DFT results

According to strained cells' levels (r2SCAN, without spin-orbit coupling), Mg2TeSe (R3m) has an electrons' deformation potential of 2.2 eV.
According to Boltzmann equation in the hybrid HSE06, SnTi2CaO6 (Amm2) has a share of the lattice thermal conductivity that is tunnelling between modes at 300 K by the Boltzmann equation in HSE06 of 10.25 %, a ratio of the best direction's lattice thermal conductivity to the worst's at 300 K by the Boltzmann equation in HSE06 of 2.14, a lattice thermal conductivity in its worst direction at 300 K by the Boltzmann equation in HSE06 of 2.97 W/(m K), a mean width of the phonons, as a share of their frequency, at 300 K by the Boltzmann equation in HSE06 of 2.63 % and a mean lattice thermal conductivity in HSE06 at 300 K of 4.85 W/(m K).
At the Boltzmann equation in r2SCAN level, Y3SbO7 (Cmcm) shows a share of the lattice thermal conductivity that is tunnelling between modes at 300 K by the Boltzmann equation in r2SCAN of 27.00 %, a ratio of the best direction's lattice thermal conductivity to the worst's at 300 K by the Boltzmann equation in r2SCAN of 1.70, a lattice thermal conductivity in its worst direction at 300 K by the Boltzmann equation in r2SCAN of 1.83 W/(m K), a mean width of the phonons, as a share of their frequency, at 300 K by the Boltzmann equation in r2SCAN of 7.60 % and a mean lattice thermal conductivity in r2SCAN at 300 K of 2.3 W/(m K).
According to r2SCAN+U, with PBEsol+U's ε∞, Sr2GdCu2TaO8 (I4/mcm) has a highest vibration at Γ, with the longitudinal shift of 892 cm⁻¹ and a static birefringence of 3.02.
At the r²SCAN level, Ga4CdAs4S (R3m) shows a lattice thermal conductivity along a at 300 K by the Boltzmann equation in r2SCAN of 19.40 W/(m K), a lattice thermal conductivity along b at 300 K by the Boltzmann equation in r2SCAN of 19.40 W/(m K), a lattice thermal conductivity along c at 300 K by the Boltzmann equation in r2SCAN of 9.34 W/(m K), a free path beyond which half of the heat is carried at 300 K by the Boltzmann equation in r2SCAN of 92.7 nm, a mean lattice thermal conductivity with one isotope of each element at 300 K by the Boltzmann equation in r2SCAN of 16.42 W/(m K) and a share of the heat-carrying phonons' scattering that is by four-phonon collisions at 300 K by the Boltzmann equation in r2SCAN of 12.6 %.
At the derived from AMSET without the carriers' screening of phonons (r2SCAN's bands fitted to HSE06's, with spin-orbit coupling), and from the phonons' Boltzmann equation (r2SCAN+rVV10) level, SnGa2Te (I-42d) shows a peak figure of merit with holes at 600 K for the lattice scaled from 300 K of 0.394.
At the Meep, on r2SCAN level, Sn3Sc7N2 (I4/mmm) shows a wire-grid extinction ratio at 365 nm of 27.3 dB and a wire-grid transmittance at 365 nm of 65 %.
At the r²SCAN level, GaSc4S3 (I4/mmm) shows a bulk modulus of 94 GPa.
At the r²SCAN level, BiCu3S3 (P212121) shows a change of the mean refractive index with pressure of 72.80 10⁻³ per GPa, a largest acousto-optic figure of merit for longitudinal sound of 1069.04 10⁻¹⁵ s³/kg and a largest Brillouin figure n⁷p²/ρv of 6540.6 10⁻⁹ m² s/kg.
According to perturbation theory (r2SCAN), NaRbTe (P4/nmm) has an electronic permittivity, as AMSET was given it of 3.9.
According to r²SCAN, NiCaSi2 (Cmcm) has a shear modulus of 59 GPa and a Young's modulus of 148 GPa.
At the HSE level, Cd3K2GeP4 (Cm) shows a density of 4.00 g/cm³ and an energy above competing phases of 44 meV/atom.
According to r2SCAN+rVV10, the (130) surface of CsLa2AgS4 (Cmcm) has a surface energy of 0.53 J/m2.
At the r²SCAN level, NaLi2La7Fe2O16 (Cm) shows a density of 6.29 g/cm³, an energy above competing phases of -11 meV/atom and a cohesive energy of 6.10 eV/atom.
According to r2SCAN+U, MnNiAg2O4 (P2/m) has a density of 6.93 g/cm³ and an energy above competing phases of -52 meV/atom.
At the HSE06+D3 level, Ge3As2O9 (P63/m) shows a computed band gap of 5.12 eV.